DFT results

formula, symmetry, case, theory, result
chromium telluride Cr3Te4, #164, -, r²SCAN+rVV10, ρ 6.40 g cm⁻³; formation energy ΔE_cp relative to the most competing phases 49 meV per atom; crystal binding energy relative to isolated atoms 3.44 eV per atom; D(E_F) 0.25 per eV per atom
As1 Nd3 Se3, #198, -, r²SCAN+rVV10, average volume per atom 25.2 Å^3/atom
AlOF, Pmn21, -, HSE06, calculated E_g 6.47 eV
magnesium cadmium zinc sulfide Mg2Cd5Zn2S9, #5, -, r²SCAN+rVV10, net magnetic moment μ 0.00 μB per atom
Ag3TaSe4, P-43m, -, r²SCAN+rVV10, G 9 GPa; E-modulus 25 GPa
scandium tantalum carbide ScTa3C3, #214, -, PBEsol, formation energy -0.71 eV per atom
Al6 Li1 Nb1 Pd16 Zn8, #225, -, r2SCAN, formation energy -0.67 eV per atom
Al8 Fr1 Li3 Sb4 Te8, #1, -, r²SCAN+D4, ρ 4.44 g cm⁻³; formation energy ΔE_cp relative to the most competing phases 33 meV per atom
D024 ZrPd3, #194, C_i center, r2SCAN, binding energy for single-C insertion -2.52 eV; partial atomic volume of a single added C atom 10.3 Å³; change in the cell's net magnetic moment due to a single carbon interstitial 0.00 μB
Sb4B3N3, P321, -, r2SCAN, calculated E_g 0.00 eV
lead tin oxide PbSn9O20, #65, -, HSE06, calculated E_g 2.41 eV
rock-salt NdSb, -, (100) surface plane, r²SCAN+rVV10, work function φ 4.08 eV
intermetallic Fe10Pt17Al3, #10, -, r2SCAN, largest atomic magnetic moment 3.32 μB; μ_0M 0.99 T; absolute DOS spin polarization at E_F 34 %; min(E_non-FM) − E_FM 38.7 meV per magnetic atom
PdP4F12, I-43m, (411) surface, r²SCAN+rVV10, surface energy 0.12 J/m2
As24 Be1 Mg11 Si11 Sn1, #1, -, r²SCANh, net magnetic moment μ 0.00 μB per atom
titanium germanide Ti5Ge4, #62, -, PBEsol, ρ 6.26 g cm⁻³; formation energy ΔE_cp relative to the most competing phases -16 meV per atom; D(E_F) 0.55 per eV per atom